Computed values

* bare tungsten(110), reaction AlMe3 → AlMe2* + Me* (AlMe3 = trimethylaluminium) at a full inhibitor layer of bis(dimethylamino)dimethylsilane (bound by SiMe2(NMe2)2 → SiC4H12N* + C2H6N*; 1.3 per nm²), surface cell area 1.48 nm²: rev-vdW-DF2//r²SCAN+rVV10 (remark: not checked against measurements; the top may be a constrained point on the way into the layer) transition-state energy (relative to the separated reactants) 0.03 eV
* amorphous Si3N4 surface with 4.3 NH2 nm⁻² and 4.3 NH nm⁻², reaction N-H* + HfCl4 → N-HfCl3* + HCl at a full inhibitor layer of trichloro(propyl)silane (bound by Si(nPr)Cl3 + H* → SiC3H7Cl2* + HCl; 2.6 per nm²), less one molecule per cell,, surface cell area 1.16 nm²: ωB97M-V//r²SCAN+rVV10 (remark: not checked against measurements; an unconfirmed saddle; its edge-sharing tetrahedra may be unusually reactive; one patch of a glass that a learned potential made; the slab has a lower form) transition-state energy (relative to the separated reactants) 0.79 eV, activation barrier (from the adsorbed state) 1.41 eV, shift of the transition-state energy by the inhibitor (inhibited less uninhibited surface, each at its best site) 2.11 eV
* α-quartz SiO2(0001) with 9.7 geminal silanols per nm², etch step (*O)2SiF(OH) + HF(g) + NH3(g) → (*O)2SiF2 + H2O(g) + NH3(g) (HF replacing OH, with NH3 as the proton's relay), 1.44 nm² cell: r²SCAN+rVV10 (remark: this method missed its lab check on barriers; a higher saddle may lie on the way; the saddle covers only a later part of the step; the saddle may be that of another motion) transition-state energy (relative to the separated reactants) -0.72 eV
* a-Al2O3 (7.2 OH/nm²), reaction AlMe3 → AlMe2* + Me* (AlMe3 = trimethylaluminium) at a full inhibitor layer of aniline (bound by aniline + OH* → C6H6N* + H2O; 4.5 per nm²), surface cell area 1.11 nm²: r²SCAN+rVV10 (remark: not checked against measurements; from a constrained structure, not a true saddle; one patch of a glass that a learned potential made; the slab has a lower form) transition-state energy (relative to the separated reactants) 1.47 eV, activation barrier (from the adsorbed state) 1.97 eV, shift of the transition-state energy by the inhibitor (inhibited less uninhibited surface, each at its best site) 2.77 eV